monoclinic KHTeOF$_{4}$ (No. 4); DFT-r2SCAN; electron effective mass m$_{e}$* at 21° to [101] 0.90 m₀; electron effective mass m$_{e}$* at 3° to [10$\bar{1}$] 0.92 m₀; electron effective mass along the b axis 4.5 m₀
monoclinic CaGe(PO$_{4}$)$_{2}$ (No. 12); DFT-r2SCAN; electron effective mass along the b axis 0.50 m₀; electron effective mass m$_{e}$* at 14° to [10$\bar{1}$] 0.95 m₀; electron effective mass m$_{e}$* at 20° to [101] 1.1 m₀
Rb2SrPaS4 (P2/m); r2SCAN+rVV10; electron effective mass m$_{e}$* at 2° to [101] 2.6 m₀; electron effective mass along the b axis 4.6 m₀; electron effective mass m$_{e}$* at 3° to [10$\bar{1}$] 11 m₀
Cs3Ag2UBr9 (P-3m1); r2SCAN+U; in-plane electron effective mass m*$_{ab}$ 6.8 m₀; electron effective mass along the c axis 38 m₀
monoclinic Sr$_{3}$PoO$_{6}$ (No. 14); DFT-r2SCAN; electron effective mass along the b axis 0.74 m₀; effective electron mass at 13° to the c direction 0.94 m₀; m$_{e}$* (13° from a*) 0.97 m₀
Li8PtO6 (R-3); DFT-r2SCAN; in-plane electron effective mass m*$_{ab}$ 3.8 m₀; electron effective mass along the c axis 3.1 m₀
plumboselite (Pb$_{3}$O$_{2}$(SeO$_{3}$)); r2SCAN+rVV10; electron effective mass along the c axis 0.85 m₀; electron effective mass along the b axis 0.94 m₀; electron effective mass along a 1.5 m₀
trigonal Ba$_{3}$CdSb$_{2}$O$_{9}$ (No. 164); DFT-r2SCAN; in-plane electron effective mass m*$_{ab}$ 0.21 m₀; electron effective mass along the c axis 0.24 m₀
BaPtNpO6 (P312); DFT-r2SCAN; in-plane electron effective mass m*$_{ab}$ 5.8 m₀
Mg2Ti4O9 (P-3c1); r2SCAN+U; in-plane electron effective mass m*$_{ab}$ 16 m₀; electron effective mass along the c axis 2.7 m₀
monoclinic CsNaCoCl$_{4}$ (No. 11); r2SCAN+U+rVV10; effective electron mass at 3° to the c direction 23 m₀
delafossite AgCoO$_{2}$ (No. 166); r2SCAN+U; in-plane electron effective mass m*$_{ab}$ 0.72 m₀; electron effective mass along the c axis 0.64 m₀